r²SCAN+rVV10 gives the reaction Nb-O + H2O → Nb-OH + H-O of one molecule with one Nb-O bond in amorphous Nb2O5 (at one 2.05 Å bond picked as typical, with the attacked Nb bonded to 7 O, and the leaving O to 2 Nb at an angle of 110° to the bond, with the molecule beside it, before it reacts) (remark: a learned potential made the glass; other bonds change too) a Bader charge on Nb at the site of attack of 2.85 e, a net Bader charge on the departing O of -1.05 e, an atoms-in-molecules (AIM) net charge of the molecule's oxygen of -1.27 e and a net atomic charge of the transferred H from Bader analysis of 0.67 e.